DFT results

gaseous Fe(PF3)3, name: tris(trifluorophosphine)iron by ωB97M-V//ωB97X-D3(BJ) (remark: a ground state's spin is unsure) -> Fe-centred 4s character of the orbital holding the additional electron in the structurally relaxed anion 35 %, P-centred 3p character of the orbital holding the additional electron in the structurally relaxed anion 31 %, Fe-centred 3d character of the orbital holding the additional electron in the structurally relaxed anion 6 %, F-centred 2p character of the orbital holding the additional electron in the structurally relaxed anion 6 %, P-centred 3s character of the orbital holding the additional electron in the structurally relaxed anion 4 %, contribution from outside the free atoms' occupied shells to the extra electron's orbital in the optimised anion 15 %